DFT results

crystal, space group, method, bulk modulus [GPa]
CsMgF3, Pm-3m, PET-MAD-S 1.6 (machine-learned potential), 74